Computed values

Formula	Symmetry	System	Functional	Result
Bi2 Ni1 Zr4	I4/mcm	-	r²SCAN+rVV10	computed band gap 0.00 eV
AgCu5	P4/mmm	(110) surface, 3.7 Å film	r²SCAN	mean distance to the nearest neighbour 2.454 Å; distance between the film's outermost nuclei 2.146 Å; shortest distance between two atoms 2.401 Å
TaNbMoCr	F-43m	-	r²SCAN	density of states within about 0.2 eV of the Fermi level 0.780 states/eV per atom; mean Fermi velocity 5.891 10⁵ m/s
Ir2 Si1	Pnma	(100)-oriented surface, thickness t = 10.5 Å	PET-MAD-S 1.6 (machine-learned potential)	surface energy 2.51 J/m2